DFT results

Within GGA-PBEsol, hexagonal Li6InSn [P-6m2, hexagonal] is found to have a compression modulus of 26 GPa.

trigonal ordered In0.5Al1.5BP3 [P3m1, trigonal] was studied in N12, where its calculated band gap equals 0.00 eV.